DFT results

LaCrWO6 [P-31c] was studied in r2SCAN+U shifted to the HSE06 gap, where its refractive index for 589 nm light polarised normal to the c axis equals 2.19 and its refractive index along the c axis at 589 nm equals 2.12. Within r2SCAN+U shifted to the HSE06 gap, K4MnMo3O12 [P-1] is found to have a n(589 nm) at 45° from the b axis of 1.84, a refractive index at 589 nm at 52° to the c axis of 1.85 and a refractive index at 589 nm for light polarized at 50° to a of 1.86. C14H12O3 [P-1] was studied in r2SCAN+rVV10 shifted to the HSE06 gap, where its refractive index at 589 nm for light polarized at 38° to a equals 1.70, its n(589 nm) at 27° from the b axis equals 1.84 and its refractive index at 589 nm at 56° to the c axis equals 1.98. Within r2SCAN shifted to the HSE06 gap, MgGaAlF6 [P312] is found to have a refractive index for 589 nm light polarised normal to the c axis of 1.52 and a refractive index along the c axis at 589 nm of 1.51. Within r2SCAN+rVV10 shifted to the HSE06 gap, C13H23BrO [P2_1] is found to have a refractive index at 589 nm at 22° to the c axis of 1.63, a nb(589 nm) of 1.63 and a refractive index at 589 nm for light polarized at 15° to a of 1.69. Within r2SCAN+rVV10 shifted to the HSE06 gap, Ra2PoO [P4/nmm] is found to have a refractive index for 589 nm light polarised normal to the c axis of 2.55 and a refractive index along the c axis at 589 nm of 2.43. Within r2SCAN shifted to the HSE06 gap, Ba3O2S [P-3m1] is found to have a refractive index for 589 nm light polarised normal to the c axis of 2.10 and a refractive index along the c axis at 589 nm of 2.13. YInBr6 [C2] was studied in r2SCAN+rVV10 shifted to the HSE06 gap, where its refractive index approximately perpendicular to (001) at a wavelength of 589 nm equals 1.97, its refractive index at 589 nm for light polarized at 3° to a equals 2.01 and its nb(589 nm) equals 2.01.